First-principles data

Formula, Space group, System, Theory, DOS within ~0.4 eV of EF [states/eV per atom]
Li4RhH4, I4/m, "neutral Li interstitial, 36-atom cell", GGA-PBEsol, 0.146
Ta3Ni2Si, Fd-3m, -, GGA-PBE, 0.834